First-principles data

(100)-oriented SrLa₂S₂F₄ surface [I4/mmm], 4.0 Å thick film by r2SCAN+SOC -> surface energy per unit area 0.6 J/m^2
Ti4FeRh [P4/mmm], (110) surface, 4.2 Å film by PET-OMat-S (machine-learned potential) -> surface energy per unit area 1.8 J/m^2
(010)-oriented SrBiO₂Cl surface [P2₁/m], 4.2 Å thick film by HSEsol (remark: doubtful: it includes the strain energy of another functional's geometry) -> surface energy per unit area 0.5 J/m^2
(001)-oriented V₁₀Mo surface [C2/m], 16.8 Å thick film by PBEsol -> surface energy per unit area 3.2 J/m^2
(100)-oriented Y₂Pt₂Sn surface [P4/mbm], 11.4 Å thick film by HISS+SOC (remark: doubtful: it includes the strain energy of another functional's geometry) -> surface energy per unit area 1.5 J/m^2
(112̄0)-oriented La₅NS₄ surface [R3̄m], 4.0 Å thick film by PET-OMat-S (machine-learned potential) -> surface energy per unit area 0.8 J/m^2
(010)-oriented PtNi₃ surface [C2/m], 5.2 Å thick film by HSE06 (remark: doubtful: it includes the strain energy of another functional's geometry) -> surface energy per unit area 1.9 J/m^2
Mg5VRh6 [Cmmm], (010) surface, 19.4 Å film by PET-MAD-S 1.6 (machine-learned potential) -> surface energy per unit area 1.6 J/m^2